formula	space group	method	remark	theoretical energy gap [eV]
ν-SmBO3	-	HSE06	4f levels left out	7.0
La2CoMnO6	C2/m	r2SCAN+U	-	1.4
Li2GaAlSi2O8·2H2O	P2_1	HSE06	-	6.4
Cs2AgVBr6	Fm-3m	HSE06	-	2.5